Computed values

r2SCAN run on Ta2Fe3Al (P4/mmm) finished: ΔHf = -0.12 eV/atom
LDA run on LiAlS₂ (lithium aluminum disulfide) (R3m) finished: ΔHf = -1.35 eV/atom
r2SCAN run on Sn₂AuCu₉ (P4/mmm) finished: ΔHf = 0.04 eV/atom
mBEEF run on InHf₈ (I4/mmm) (remark: doubtful: it includes the strain energy of another functional's geometry) finished: ΔHf = -0.07 eV/atom
MACE-MPA-0 (machine-learned potential) run on CuRbC₂ (P4₂/mmc) finished: ΔHf = 0.19 eV/atom
LDA run on U2Fe2Sn (P4/mbm) (remark: doubtful: it includes the strain energy of another functional's geometry) finished: ΔHf = -0.20 eV/atom
HSE06 run on K2O (P42/mnm) (remark: doubtful: it includes the strain energy of another functional's geometry) finished: ΔHf = -0.95 eV/atom; vs measured: K2O (Fm-3m): formation enthalpy -361.5 kJ/mol (298 K)
AM05 run on TlLi₂ICl₂ (I4̄2m) (remark: doubtful: it includes the strain energy of another functional's geometry) finished: ΔHf = -1.33 eV/atom